Computed values

compound  system  functional  remark  diffusion activation energy ED [eV]
an extra S atom in amorphous Ta4N5  in one cell, at the highest saddle of the easiest endless path, with nearby atoms N 1.60, Ta 2.45, Ta 2.47, Ta 2.66, Ta 2.92, Ta 3.12 Å away, without zero-point energy  RPBE on rescaled r²SCAN geometries  not checked against measurements; a site's energy may be too low, if the glass itself settled; a most stable site has a host atom moved to another place, and a lower one may have been missed; for H in metallic glasses such barriers are mostly above the measured ones; a learned potential made the glass  4.36
additional O atom in a-Ti₃₈B₂₅N₃₇  in one cell, at the highest saddle of the easiest endless path, with nearby atoms B 1.49, B 1.69, B 1.73, Ti 2.04, Ti 2.61 Å away, without zero-point energy  r2SCAN  not checked against measurements; a site's energy may be too low, if the glass itself settled; a most stable site has a host atom moved to another place, and a lower one may have been missed; for H in metallic glasses such barriers are mostly above the measured ones; a learned potential made the glass  3.45
additional F atom in a-Ti₃₅Al₁₅N₅₀  in a single cell, at the maximum saddle of the easiest endless path, nearby Al 1.82, Ti 2.06, Ti 2.26, Ti 2.30, Ti 2.49, Ti 2.60 Å, excluding zero-point vibrations  RPBE on rescaled r²SCAN geometries  not checked against measurements; a most stable site has a host atom moved to another place, and a lower one may have been missed; for H in metallic glasses such barriers are mostly above the measured ones; a learned potential made the glass  3.63
additional B atom in a-Ti₄₂Si₈N₅₀  in one cell, at the highest saddle of the easiest endless path, with nearby atoms N 1.39, Si 1.90, Si 2.14, Ti 2.15 Å away, without zero-point energy  PBEsol on rescaled r²SCAN geometries  not checked against measurements; the glass itself settled at a site, which makes this unsure; a cell of the glass isn't fully settled; the settled glass's own saddles weren't calculated, which makes the barrier unsure; for H in metallic glasses such barriers are mostly above the measured ones; a learned potential made the glass  3.08
an extra N atom in amorphous Ta50N32O18  in one cell, at the highest saddle of the easiest endless path, with nearby atoms Ta 1.98, Ta 2.03, Ta 2.08, Ta 2.13 Å away, without zero-point energy  PBEsol on rescaled r²SCAN geometries  not checked against measurements; a most stable site has a host atom moved to another place, and a lower one may have been missed; an unconverged hop may be higher; exchange with the host's own atoms wasn't searched, and may be easier; for H in metallic glasses such barriers are mostly above the measured ones; a learned potential made the glass  2.11
an extra O atom in amorphous Ti35Si22N43  in one cell, at the highest saddle of the easiest endless path, with nearby atoms Si 1.84, Si 1.85, Ti 2.09 Å away, without zero-point energy  RPBE on rescaled r²SCAN geometries  not checked against measurements; a most stable site has a host atom moved to another place, and a lower one may have been missed; for H in metallic glasses such barriers are mostly above the measured ones; a learned potential made the glass  2.56